According to LDA, WPCl in P-6m2, No. 187 has a density of states within about 0.2 eV of the Fermi level of 0.654 states/eV per atom.
According to PBE, TaNbC2 in R-3m, No. 166 has a density of states within about 0.2 eV of the Fermi level of 0.369 states/eV per atom.
At the PBEsol level, AgCuIn in Imma (on the lattice of AgCuHg) shows a density of states within about 0.2 eV of the Fermi level of 0.306 states/eV per atom.
At the PBE+D3(BJ) level, Ga2SbP2As in Imm2, No. 44 (using the Ga2AlP2As cell parameters) shows a density of states within about 0.2 eV of the Fermi level of 0.385 states/eV per atom.
According to PBEsol, Ti2VC3 in Immm, No. 71 ((100) biaxial strain, ε∥ = +1%, ε⊥ = 0) has a density of states within about 0.2 eV of the Fermi level of 0.337 states/eV per atom and a mean in-plane stress, positive in tension of 6.752 GPa.
At the LDA+SOC level, Pt3NiGeSi3 in Pm shows a density of states within about 0.2 eV of the Fermi level of 0.286 states/eV per atom.
At the PBEsol level, AuC6 in P6/mmm, No. 191 shows a density of states within about 0.2 eV of the Fermi level of 0.191 states/eV per atom, an elastic constant C11 of 642.0 GPa, an elastic constant C12 of 120.6 GPa, an elastic constant C13 of 23.13 GPa, an elastic constant C33 of 17.92 GPa and an elastic constant C44 of -5.33 GPa.
At the optB88-vdW level, NiV2S4 in C2/m, No. 12 shows a density of states within about 0.2 eV of the Fermi level of 0.758 states/eV per atom.
At the PBEsol level, MgRhGe3 in I4mm, No. 107 shows a density of states within about 0.2 eV of the Fermi level of 0.337 states/eV per atom, a Drude plasma energy (mean over directions) of 5.372 eV, a Drude plasma energy (in the basal plane) of 6.155 eV, a Drude plasma energy (along c) of 3.288 eV, a resistivity times mean free path, ρλ (mean over directions) of 13.69 10⁻¹⁶ Ω m² and a resistivity times mean free path, ρλ (in the basal plane) of 10.57 10⁻¹⁶ Ω m².
According to LDA, AuGaS2 in P3m1, No. 156 (remark: doubtful) has a density of states within about 0.2 eV of the Fermi level of 0.145 states/eV per atom.
At the PBE level, Ir2NiCu in P-6m2, No. 187 (using the Co2NiCu cell parameters) shows a density of states within about 0.2 eV of the Fermi level of 1.208 states/eV per atom, a mean Fermi velocity of 2.741 10⁵ m/s, a Drude plasma energy (mean over directions) of 5.957 eV, a Drude plasma energy (in the basal plane) of 6.661 eV, a Drude plasma energy (along c) of 4.211 eV and a resistivity times mean free path, ρλ (mean over directions) of 6.177 10⁻¹⁶ Ω m².
At the PBE level, FePtMn in Imm2 (remark: not the ground state; doubtful) shows a density of states within about 0.2 eV of the Fermi level of 0.838 states/eV per atom and a spin polarisation near the Fermi level of -17.34 %.
According to PBEsol, Ga4N2PAs in Pm, No. 6 ((010) biaxial strain, ε∥ = +2.4%, ε⊥ = 0) has a density of states within about 0.2 eV of the Fermi level of 0.121 states/eV per atom, an energy relative to the unstrained cell of 13.73 meV/atom and a mean in-plane stress, positive in tension of 5.388 GPa.
Experiment gives Ni3Fe (Cu3Au type, Pm-3m) an ordered moment of 2.99 μB (for Fe, ordered state). According to PBEsol, Ni3Fe in C2/m, No. 12 has a density of states within about 0.2 eV of the Fermi level of 1.186 states/eV per atom, a mean Fermi velocity of 2.526 10⁵ m/s, a spin polarisation near the Fermi level of -71.84 % and a largest spin moment on one atom of 2.614 μB.
Measurements on W (Im-3m) find a shear modulus of 152 GPa (single crystal, same in all directions), a Young's modulus of 400 GPa (bcc), a C11 of 523 GPa (single crystal, 293 K) and a C12 of 198 GPa (cubic, single crystal, 293 K). At the r2SCAN+rVV10 level, bcc tungsten shows a density of states within about 0.2 eV of the Fermi level of 0.390 states/eV per atom, a mean Fermi velocity of 8.632 10⁵ m/s, a shear modulus (Hill average) of 164.2 GPa, a Young's modulus (Hill average) of 421.8 GPa, an elastic constant C11 of 562.1 GPa and an elastic constant C12 of 209.3 GPa.
At the PBE level, MnCoPdCu in Pmm2 shows a density of states within about 0.2 eV of the Fermi level of 0.796 states/eV per atom, a mean Fermi velocity of 3.030 10⁵ m/s, a spin polarisation near the Fermi level of -60.88 % and a largest spin moment on one atom of 3.506 μB.